First-principles data

ωB97M-V//ωB97X-D3(BJ) run on gas-phase dissociative electron attachment e⁻ + GeMe3(SiH3) → GeMe3⁻ + SiH3 (remark: not checked against measurements) finished: 0 K thermochemical threshold energy = 1.93 eV
GGA-PBEsol run on Co (P63/mmc, No. 194), (0001) cleavage through a layer of substitutional In on Co sites, indium sheet concentration 4.78/nm², equivalent to 1 in every 4 primitive planar cells, neutral supercell, split at an interlayer distance of 1.98 Å finished: largest local moment μ_max for a cleavage gap opened by 0.25 Å without relaxation = 1.69 μ_B, largest local moment μ_max for a cleavage gap opened by 0.45 Å without relaxation = 1.73 μ_B, largest local moment μ_max for a cleavage gap opened by 0.53 Å without relaxation = 1.74 μ_B, largest local moment μ_max for a cleavage gap opened by 0.65 Å without relaxation = 1.75 μ_B, largest local moment μ_max for a cleavage gap opened by 0.9 Å without relaxation = 1.77 μ_B, largest local moment μ_max for a cleavage gap opened by 1.4 Å without relaxation = 1.78 μ_B
PBEsol + Landauer transport run on Al at the Σ3 (112) coherent twin (symmetric tilt about [1-10]) in bcc Mo, substitutional at Mo site, 1.37 solute atoms/nm² (remark: the same calculation in r2SCAN missed its lab check on pure metals' clean boundaries; the solute hardly binds there; the solute's site lies off the boundary plane; may not be converged) finished: solute-induced increase in specific grain boundary resistance = 0.075 fΩ m², areal resistance = 0.723 fΩ m², mean electron reflectivity = 47.3 %, G/A (Landauer) = 0.6539 ×10¹⁵ S/m²
harmonic transition-state theory on optB88-vdW//rev-vdW-DF2 run on loss of one H atom from adsorbed CNH to the surface, forming CN* and H*, on Si-terminated TaSi2(10-12) (remark: the same calculation in rev-vdW-DF2 missed its lab check on barriers; the surface itself rearranges; the barrier may be far too high, as the path may not begin at the reactant's lowest pose) finished: base-10 logarithm of the forward reaction rate constant in s⁻¹ at 200 °C = 1.7, base-10 logarithm of the forward reaction rate constant in s⁻¹ at 300 °C = 3.9, base-10 logarithm of the forward reaction rate constant in s⁻¹ at 400 °C = 5.5, log10 of the reverse reaction rate per site in s⁻¹ at unit coverages and 300 °C = 4.0
r²SCAN+rVV10//rev-vdW-DF2 run on elementary step Ir(CH2CHCH2)(CO)2* + * → Ir(CO)2* + CH2CHCH2* on Ir(211) (remark: the same calculation in rev-vdW-DF2 missed its lab check) finished: intrinsic activation energy of the surface step, from the adsorbed reactant = 0.32 eV
r²SCAN with a full core hole run on low-density a-InGaZnO4 (ρ = 4.75 g/cm³), O atom (neighbours Zn at 1.83 Å (which has 3 O), Ga at 1.88 Å (4 O), In at 2.08 Å (4 O); 3.21 Å from the defect) at an O vacancy (charge +2; the missing O was bonded to 2 In and 1 Zn; nearest metals Zn at 2.4 Å, Zn at 2.8 Å, In at 2.9 Å, Ga at 3.9 Å and Zn at 4.0 Å) (remark: such values missed their lab check; a learned potential made the glass; includes a lasting rearrangement of the glass) finished: O K-edge XAS onset shift vs. the same atom in the defect-free structure = -0.04 eV, O K-edge absorption centroid shift relative to the same atom without the defect = 0.10 eV
HISS run on silicon on the hafnium site near the interface of a-HfO2 on a-InGaZnO4, 2.5 Å into the amorphous HfO2 from interface 2, at a site bonded to 6 O, Fermi level at the VBM of amorphous InGaZnO4, against Si and hcp Hf (remark: one site in one model; includes a wider rearrangement of the stack; a hybrid's energy for a metal is a doubtful reference; not checked against measurements) finished: formation energy for a defect charge of +2 = -1.59 eV, formation energy for a defect charge of +1 = 0.99 eV, formation energy for a defect charge of 0 = 2.26 eV
r²SCAN + a wind-force scattering model run on Nb (Im-3m, No. 229), Hf solute–vacancy exchange jump into a neighboring Nb site, 2.86 Å hop along (0.5, 0.5, 0.5) in fractional coordinates (remark: this method missed its lab check; its sign is often wrong in transition metals) finished: electron-wind parameter K = ρZ_wind for I ∥ jump vector, counted negative when the wind drives the atom along the electron flow = 77 μΩ-cm
PBE0-D3(BJ)/SMD//B3LYP-D4 run on aqueous cleavage of the Si-Si bond of SiF-Si under the dimer of a nine-atom cage cut from Si(100) and capped with H (a cluster model of silicon) by HF, 3 additional explicit water molecules, 1 M etchant, associative pathway, not the lowest path found (remark: this method missed its lab check; the vibrations don't confirm a saddle) finished: Gibbs free energy barrier at 25 °C (largest rise from the reactants or any preceding minimum) = 93.8 kJ/mol
transition-state theory on r²SCAN+rVV10 run on amorphous HfO2 surface with an OH density of 6.7 nm⁻², reaction Hf(NMe2)4 → HfC8H24N4(H)* (in which the surface's O-H bond parts, with what it took from the surface in brackets; Hf(NMe2)4 = tetrakis(dimethylamido)hafnium) at a full inhibitor layer of aniline (bound by aniline + OH* → C6H6N* + H2O; 4.2 per nm²), less one molecule per cell,, 1.19 nm² periodic slab, gas held at 10 Pa (remark: not checked against measurements; from a constrained structure, not a true saddle; one patch of a glass that a learned potential made; with estimated vibrations) finished: base-10 logarithm of the Arrhenius A factor for reaction from the adsorbed precursor state in s⁻¹ at 250 °C = 9.9, log10 of the surface reaction rate constant relative to the adsorbed state, k in s⁻¹, T = 250 °C = 9.9, log10 k_r (reverse reaction, k_r in s⁻¹) at 250 °C = 12.3, log10(r_fwd / s⁻¹) per site at 250 °C, reverse reaction neglected = 2.7
GGA-PBEsol run on HfO2 in the antipolar Pbca structure, dual-substituted on the cation sublattice with 3.12% Gd and 3.12% Nb, zero stress, one Hf30GdNbO64 special quasirandom structure (SQS) (remark: not checked against measurements) finished: shortest edge length of the pseudo-cubic unit cell = 4.999 Å, intermediate pseudocubic lattice constant = 5.054 Å, longest pseudocubic lattice constant = 5.224 Å
rev-vdW-DF2 run on bare (100) surface of TiN, ordered monolayer of the carboxylic acid C11H5F17O2 (R-COOH → RCOO* + ½ H2, R = 1H,1H,2H,2H-perfluorodecyl), surface density 2.8 molecules per nm², 1 in each cell finished: number of gauche defects in the chains = 0 per cell, ⟨N_bonds⟩ (molecule–surface) = 2 per molecule, average O–Ti bond length (molecule–surface) = 2.08 Å
rev-vdW-DF2 run on adsorbed Al(C5H7O2)(CH3) on the mixed Al–Rh-terminated (110) facet of RhAl, acac: acetylacetonate (remark: this method missed its lab check) finished: formation energy w.r.t. Al(s) + CH4(g) + H2O(g) + H2(g) = 2.18 eV
ωB97M-V//ωB97X-D3(BJ) run on the gas-phase dissociative electron attachment e⁻ + InMe(NMe2) → InMe + NMe2⁻ (remark: not checked against measurements) finished: 0 K thermochemical threshold energy = 0.56 eV
PBE0-D3(BJ)/SMD//B3LYP-D4 run on aqueous-phase Ge–H bond breaking by the OH⁻ ion in GeH(GeH3)2-H (a molecular model of germanium), 2 additional explicit waters, etchant concentration 1 mol/L, direct mechanism with no adduct formation, alternative to the lowest-energy path located (remark: this method missed its lab check; ωB97M-V's barriers for Ge and SiGe are far above those from measured etch rates) finished: Gibbs free energy barrier at 25 °C (largest rise from the reactants or any preceding minimum) = 117.8 kJ/mol
CCSD(T)//PBE0-D3(BJ) run on gas-phase reaction AlH3(NEtMe2) + H2O → AlH2(OH)(NEtMe2) + H2 (remark: not checked against measurements; the barrier from the reactants' complex may be much higher) finished: single-step enthalpy barrier at 298 K from separated reactants = 37.1 kJ/mol
r²SCAN+rVV10 run on amorphous Si2N2O functionalized with NH2 at 1.7/nm², OH at 3.4/nm² and NH at 3.4/nm², AsH3 adsorbed, 1.18 nm² surface unit cell (remark: not checked against measurements; one patch of a glass that a learned potential made; the slab has a lower form) finished: non-dissociative adsorption energy (negative if bound) = -0.33 eV
DD-PBE0 on HSE06 geometries run on α-quartz SiO2 (P3221, No. 154), C-Mg pair (CSi–MgSi), charge -1, spin 1/2, about C1 symmetry, nucleus: Mg with 4 O at 1.87 to 2.00 Å, part of the defect, 3.67 Å from the atom with the most spin finished: e²qQ/h for ²⁵Mg = 12.7 MHz, spin-up minus spin-down electron count in the atom's Voronoi cell = 0.000 electrons
harmonic transition-state theory on RPBE//rev-vdW-DF2 run on AlCl2F(ads) → AlCl2(ads) + F(ads) on IrAl(110) with mixed Al/Ir termination (remark: the saddle is mainly another motion than the bond's breaking) finished: base-10 logarithm of the forward reaction rate constant in s⁻¹ at 200 °C = 2.4, base-10 logarithm of the forward reaction rate constant in s⁻¹ at 300 °C = 4.3, base-10 logarithm of the forward reaction rate constant in s⁻¹ at 400 °C = 5.6, log10 of the reverse reaction rate per site in s⁻¹ at unit coverages and 300 °C = 8.4, log10 of the reactive uptake coefficient per gas-surface collision at T = 300 °C = -2.1
r²SCAN+rVV10 run on 1,2,4-triazole adsorbed on hydroxylated α-Al2O3(0001), with 15.3 bridging OH per nm², non-dissociative adsorption, θ = 0.73 nm⁻² (remark: not checked against measurements) finished: ΔE_ads (negative means binding) = -0.85 eV
HSE06 on r²SCAN geometries run on GaSb (F-43m), antiphase boundary on (110) (remark: not checked against measurements) finished: fault energy per unit area = 213 mJ/m²
GGA-PBEsol run on polar orthorhombic (Pca21) Hf0.5Zr0.5O2 with Ca on 3.12% of the cation sites, compensating vacancies on 1.56% of the O sites and uncompensated vacancies on 3.12% of the O sites, stress-free, one quasi-random Zr16Hf15CaO61 cell (remark: not checked against measurements) finished: a lattice parameter = 5.219 Å, lattice parameter b = 5.038 Å, unit-cell parameter c = 5.070 Å
LAK on r²SCAN geometries run on amorphous In-Ga mixed oxide with a molar In-to-Ga ratio of 1:5, O atom (bonded to 1 In and 2 Ga at 1.82 to 2.10 Å), quenched sample no. 1, free of defects (remark: such values missed their lab check; a learned potential made the glass) finished: NQCC C_Q for ¹⁷O = 4.47 MHz
DFT-LDA run on magnesium-doped wurtzite ZnO (8.33% of cation sites), zero stress, one Zn44Mg4O48 special quasirandom structure (SQS) (remark: not checked against measurements) finished: longitudinal acoustic velocity along c (open circuit) = 6.65 km s⁻¹
optB86b-vdW on r²SCAN geometries run on NiSi (Pnma, No. 62), Cu diffusion via vacancies, Ni sublattice, paired with V_Ni, lattice parameters b < a < c (remark: not checked against measurements) finished: solute–vacancy binding energy (positive = attractive) = 0.11 eV
PBE0-D3(BJ)/SMD//B3LYP-D4 with 12 explicit outer waters run on complexation reaction [MoF3(H2O)3] + F⁻ ⇌ [MoF4(H2O)2]⁻ + H2O in aqueous solution (remark: the same calculation in ωB97M-V/SMD missed its lab check; the method's mean absolute error on like measurements is 2.2 log units) finished: decadic logarithm of the complexation constant at 25 °C = -2.1
r²SCAN run on polar orthorhombic (Pca21) ZrO2 with Mg on 6.25% of the cation sites and compensating vacancies on 3.12% of the O sites, zero stress, one Zr30Mg2O62 special quasirandom structure (SQS) (remark: not checked against measurements) finished: average ion-clamped dielectric constant ε_∞ = 4.87
HSE06 ΔSCF on r²SCAN geometries run on amorphous 1:3:2 indium-gallium-zinc oxide, O atom (neighbours Ga at 1.86 Å (which has 4 O), Zn at 1.94 Å (4 O), In at 2.14 Å (5 O)), quenched sample no. 5, free of defects (remark: not checked against measurements; a learned potential made the glass) finished: ΔE_B(O 1s) with respect to the pristine-film O average = -0.28 eV
rev-vdW-DF2 run on hydrogenation of the surface acac ligand to Hacac* by N2H4*, leaving NH2NH*, on Ru(0001), Hacac: acetylacetone (enol), acac: acetylacetonate (remark: this method missed its lab check; close to its periodic image, so may depend on the cell's size; a lower minimum lies just before the saddle) finished: activation energy E_a (reference: reactants adsorbed separately) = 0.17 eV
r²SCAN + defect scattering theory run on Al (Fm-3m), Ar on Al's site finished: residual resistivity increase per at.% of defects, dilute limit = 4.53 μΩ cm per at.%
PBE0-D3(BJ) run on gaseous WF5Br finished: electric dipole moment = 1.25 D, orbital energy of the HOMO = -9.75 eV, calculated HOMO–LUMO gap = 5.03 eV, zero-point vibrational correction = 33.8 kJ/mol, molar entropy under standard conditions of pressure, 298 K = 390 J/(mol K), strongest IR band position (harmonic) = 706 1/cm
r²SCAN run on C (Fd-3m), in tension along [210], other stresses relaxed finished: transverse strain perpendicular to the loading direction and to [001] at 1% tensile strain = 0.0 %, transverse strain perpendicular to the loading direction and to [001] at 2.5% tensile strain = -0.1 %, transverse strain perpendicular to the loading direction and to [001] at 5% tensile strain = -0.2 %, transverse strain perpendicular to the loading direction and to [001] at 7.5% tensile strain = -0.2 %, transverse strain perpendicular to the loading direction and to [001] at 10% tensile strain = -0.2 %, transverse strain perpendicular to the loading direction and to [001] at 12.5% tensile strain = -0.2 %